Simulation summary

C diffusion along the coincidence interface of Mo(110) with Ru(0001), matched at 15:16 surface cells, rotated by 24.7°, Ru strained by 3% and 0.9%; RPBE (remark: the same calculation in r2SCAN missed its lab check; an idealized interface); relative energy of substitutional C, referenced to the most stable C state there 1.28 eV; relative stability of the C interstitial (energy above the lowest-energy C state there) 0.00 eV
C diffusion in fcc Ir along the Σ3 (111) symmetric tilt grain boundary with tilt axis [1-10]; DFT-PBEsol (remark: the same calculation in r2SCAN missed its lab check); relative energy of substitutional C, referenced to the most stable C state there 0.66 eV; relative stability of the C interstitial (energy above the lowest-energy C state there) 0.00 eV
C diffusion along the coincidence interface of Mo(110) with Ta-terminated WC-type TaN(0001), matched at 15:14 surface cells, rotated by 0.4°, TaN strained by 1.4% and -0.7%; DFT (r2SCAN) (remark: this method missed its lab check; an idealized interface); relative energy of substitutional C, referenced to the most stable C state there 3.18 eV; relative stability of the C interstitial (energy above the lowest-energy C state there) 0.00 eV